Q: What does DFT-PBEsol give for the band of the O-H stretch of hydrogen-bonded OH bonded to Si (the highest in wavenumber of 3 such; one mode per cell) at the reacting site after the step O-H* + SiMe3(NMe2) → O-SiMe2(NMe2)* + CH4 on SiO2 (amorphous, surface OH: 4.1 nm⁻²) (slab model with a cell area of 1.5 nm²) (remark: such values missed their lab check in r2SCAN+rVV10; one small patch, and a learned potential made the glass; the product may have lower forms)?
A: The harmonic wavenumber is 3054 cm-1.

Task: estimate the DFT-PBEsol result for the band of the N-H stretch of NH bonded to two Si (9 modes per cell) on β-Si3N4(0001) with 6.0 Si-H and 6.0 NH per nm² (1.5 nm² cell) (remark: such values missed their lab check in r2SCAN+rVV10).
Answer: mean harmonic wavenumber weighted by IR intensity 3455 cm-1

Task: estimate the PBEsol at r²SCAN's lattice result for F on O's site next to interstitial H in HfZrO4 [Pc] (polar orthorhombic phase, Hf and Zr in alternate (001) planes, charge 0, at a 3-fold site of O, C1 symmetry, local vibrational mode: the 2nd highest of 3).
Answer: harmonic wavenumber for a supercell of 96 lattice sites with single-k-point sampling 1189 cm-1

Q: What does RPBE at r²SCAN's lattice give for the C_Al-C_Al complex in alpha-Al2O3 (charge +2, Ci symmetry, local vibrational mode: the 2nd highest of 6, shared by the defect's C and C) (remark: its lab check passed, but had no case like this)?
A: The harmonic wavenumber is 1469 cm-1.

Q: What does PBEsol at r²SCAN's lattice give for the Lu_Hf-C_O complex in monoclinic HfO2 [P2_1/c] (charge +3, at a 3-fold site of O, C1 symmetry, local vibrational mode: the highest of 3) (remark: its lab check passed, but had no case like this; the structure may be metastable in r2SCAN)?
A: The harmonic wavenumber is 1261 cm-1.

Q: What does DFT (r2SCAN) give for the N_i-C_i complex in 4H-SiC (4H polytype, charge -1, C1 symmetry, local vibrational mode: the 3rd highest of 7)?
A: The harmonic wavenumber is 1085 cm-1, the harmonic LVM frequency (defect nitrogen as ¹⁵N instead of ¹⁴N) is 1077 cm-1, the harmonic frequency with ¹³C substituted for ¹²C at the defect C atom is 1082 cm-1 and the harmonic LVM frequency ω with ¹³C instead of ¹²C at one C neighbor 1.45 Å from the defect N atom is 1062 cm-1.

Task: estimate the RPBE at r²SCAN's lattice result for the O_i-Al_Zn complex in ZnGaInO4 [P2/m] (Ga and Zn ordered in rows, charge +1, C1 symmetry, local vibrational mode: the 3rd highest of 4) (remark: its lab check passed, but had no case like this; may lie within the host's longitudinal optical band).
Answer: harmonic wavenumber 708 cm-1

Task: estimate the DFT-PBEsol result for the band of the bend of H bonded to Ge and Si (the higher in wavenumber of 2 such; one mode per cell) at the reacting site after the step GeH3* → GeH* + H2(g) (at two bonded surface atoms (Si-GeH3 and Si-H)) on otherwise H-covered Si(110) (1.3 nm² cell) (remark: the product may have lower forms).
Answer: harmonic wavenumber 832 cm-1

Q: What does HSE06 at r²SCAN's lattice give for the Be_Al-B_Al complex in wurtzite AlN (charge -1, C1 symmetry, local vibrational mode: the only one, in a phonon gap) (remark: its lab check passed, but had no case like this)?
A: The harmonic wavenumber is 597 cm-1.

Q: What does DFT-PBEsol give for the band of the Si-H stretch of SiH bonded to two Cl and Si (one mode per cell) at the reacting site after the step SiH2Cl2(g) → SiHCl2* + H* (at the two atoms of one dimer (bare Si and bare Si)) on clean Si0.25Ge0.75(001)-2×1 (slab model with a cell area of 2.5 nm²) (remark: the product may have lower forms)?
A: The harmonic wavenumber is 2142 cm-1.

Task: estimate the DFT (r2SCAN) result for the H_i-P_Si complex in Si2N2O [Cmc2_1] (charge 0, C1 symmetry, local vibrational mode: the 2nd highest of 4, a bend or wag of H across its bond to P).
Answer: harmonic wavenumber 1419 cm-1 and ¹⁸O-labelled mode wavenumber in the harmonic approximation (label replacing one ¹⁶O at 1.61 Å from the P of the defect) 1416 cm-1

Q: What does DFT-PBEsol give for the band of the antisymmetric deformation of CH3 bonded to Si (6 modes per cell) at the reacting site after the step O-H* + SiMe3(NMe2) → O-SiMe3* + HNMe2 on hydroxylated MgO(111), with 13.1 bridging OH per nm² (slab model with a cell area of 0.9 nm²) (remark: such values missed their lab check in r2SCAN+rVV10; the product may have lower forms)?
A: The mean harmonic wavenumber weighted by IR intensity is 1410 cm-1.

Task: estimate the DFT (r2SCAN) result for the H_i-C_i complex in diamond (C) (charge -1, Cs symmetry, local vibrational mode: the 5th highest of 7 found about its light atoms, mostly of atoms other than the defect's H and C).
Answer: harmonic wavenumber 1592 cm-1 and ω_harm (¹²C → ¹³C at one C 1.31 Å from defect C) 1558 cm-1

Task: estimate the RPBE result for Si on Ge's site next to Sn on Ge's site in diamond-cubic Ge [Fd-3m] (at the measured lattice, charge 0, C3v symmetry, local vibrational mode: the highest of 2, 2-fold degenerate).
Answer: harmonic wavenumber for a supercell of 64 lattice sites with single-k-point sampling 398 cm-1

Task: estimate the rev-vdW-DF2 result for the band of the bend of OH bonded to three Zn (mixed with the wag of OH2 bonded to Zn; the lower in wavenumber of 2 such; 4 modes per cell) on hydroxylated wurtzite ZnO(10-10), with 3.0 terminal OH, 3.0 bridging OH and 3.0 H2O per nm² (1.3 nm² cell) (remark: such values missed their lab check in r2SCAN+rVV10).
Answer: mean harmonic wavenumber weighted by IR intensity 1012 cm-1

Q: What does DFT (r2SCAN) give for the W_In-C_O complex in cubic In2O3 (charge +3, C1 symmetry, further mode above the host's phonon bands: the only one, largest on an O with 1 W, 3 In and 2 O as neighbours)?
A: The harmonic wavenumber is 676 cm-1.

Task: estimate the DFT (r2SCAN) result for the Sn_Ga-Li_Ga complex in wurtzite GaN (charge 0, C1 symmetry, local vibrational mode: the 2nd highest of 5, mainly a stretch of N-Li, in a phonon gap) (remark: its lab check passed, but had no case like this).
Answer: harmonic wavenumber 422 cm-1, harmonic wavenumber ν̃ of the ⁶Li-labeled defect (⁶Li replacing ⁷Li) 429 cm-1 and ν̃_harm (¹⁴N → ¹⁵N at an N 2.19 Å from the defect Li) 416 cm-1

Q: What does RPBE at r²SCAN's lattice give for the H_i-H_i complex in rutile (TiO2) (charge +2, C1 symmetry, local vibrational mode: the 3rd highest of 4, a bend or wag of H across its bond to O) (remark: the perfect host has unstable modes in r2SCAN)?
A: The harmonic wavenumber is 1048 cm-1.

Q: What does ωB97X-D3(BJ) give for gaseous BOCl⁺ (doublet, cation of: chlorooxoboron)?
A: The harmonic wavenumber of normal mode 1 of 4 in order of increasing frequency is 334 cm-1, the harmonic wavenumber of normal mode 2 of 4 in order of increasing frequency is 382 cm-1, the harmonic wavenumber of normal mode 3 of 4 in order of increasing frequency is 745 cm-1 and the harmonic wavenumber of normal mode 4 of 4 in order of increasing frequency is 1636 cm-1.

Task: estimate the r²SCAN+rVV10 result for the band of the Si-O stretch of OH bonded to Si (mixed with the bend of OH bonded to Si; motion of the slab's own bonds; the lower in wavenumber of 2 such; 4 modes per cell) on Si0.5Ge0.5(100), with OH on each dimer's Si and H on its Ge, on alternate sides of the row (slab model with a cell area of 1.2 nm²) (remark: one random arrangement of the alloy).
Answer: mean harmonic wavenumber weighted by IR intensity 809 cm-1 and harmonic band position after H → D exchange 749 cm-1

Task: estimate the ωB97X-D3(BJ) result for gaseous YCl2Br⁻ (doublet, anion of: bromodichloroyttrium).
Answer: harmonic wavenumber of normal mode 1 of 6 in order of increasing frequency 50 cm-1, harmonic wavenumber of normal mode 2 of 6 in order of increasing frequency 60 cm-1, harmonic wavenumber of normal mode 3 of 6 in order of increasing frequency 68 cm-1, harmonic wavenumber of normal mode 4 of 6 in order of increasing frequency 223 cm-1, harmonic wavenumber of normal mode 5 of 6 in order of increasing frequency 311 cm-1 and harmonic wavenumber of normal mode 6 of 6 in order of increasing frequency 328 cm-1

Q: What does ωB97X-D3(BJ) give for gaseous WOCl⁻ (triplet, anion of: chlorooxotungsten) (remark: a ground state's spin is unsure)?
A: The harmonic wavenumber of normal mode 1 of 3 in order of increasing frequency is 58 cm-1, the harmonic wavenumber of normal mode 2 of 3 in order of increasing frequency is 308 cm-1 and the harmonic wavenumber of normal mode 3 of 3 in order of increasing frequency is 992 cm-1.

Task: estimate the ωB97X-D3(BJ) result for gaseous AsF2Cl⁺ (doublet, cation of: chlorodifluoroarsine).
Answer: harmonic wavenumber of normal mode 1 of 6 in order of increasing frequency 183 cm-1, harmonic wavenumber of normal mode 2 of 6 in order of increasing frequency 229 cm-1, harmonic wavenumber of normal mode 3 of 6 in order of increasing frequency 268 cm-1, harmonic wavenumber of normal mode 4 of 6 in order of increasing frequency 472 cm-1, harmonic wavenumber of normal mode 5 of 6 in order of increasing frequency 804 cm-1 and harmonic wavenumber of normal mode 6 of 6 in order of increasing frequency 819 cm-1

Q: What does ωB97X-D3(BJ) give for gaseous GaI2 (name: gallium diiodide)?
A: The harmonic wavenumber of normal mode 1 of 3 in order of increasing frequency is 60 cm-1, the harmonic wavenumber of normal mode 2 of 3 in order of increasing frequency is 213 cm-1 and the harmonic wavenumber of normal mode 3 of 3 in order of increasing frequency is 283 cm-1.